crystal & space group & case & functional & result & experiment \\
\hline
La2MnCuSi4 & Amm2 & - & PBEsol & DOS within ~0.2 eV of E_F 0.651 states/eV per atom; spin polarization near the Fermi level -39.27 %; maximum local spin moment 2.053 μB & - \\
Nb6Fe7 & No. 166 & at 4 gigapascals & MEAM (force field) & average volume per atom 14.1 Å3/atom & - \\
HgZn4S2Te3 & No. 8 & - & r2SCAN & formation enthalpy -0.58 eV/atom & - \\
pyrite-type SnO2 & Pa-3 & - & GW (G₀W₀@r2SCAN) & calculated E_gap 2.66 eV & SnO2 (P42/mnm): band gap 3.6 eV (n-type) \\
CaZr2Mo & No. 123 & - & PBEsol & formation enthalpy 0.14 eV/atom & - \\
HfTaGe & No. 129 & - & HSE06 & calculated E_gap 0.00 eV & - \\
Ti8Ge & No. 139 & ε = +2% along [110], all other strain components zero & PBEsol & DOS within ~0.2 eV of E_F 1.242 states/eV per atom; total energy per atom referenced to zero strain 3.217 meV per atom; uniaxial stress σ (positive in tension) 3.181 GPa & - \\
Sc2Ag2Cu2MgIn & No. 115 & keeping the Sc2Ag2Cu2InGa lattice & r2SCAN & average nearest-neighbour interatomic distance 2.781 Å; average nearest-neighbor distance at the 8-coordinate Mg site 2.770 Å & - \\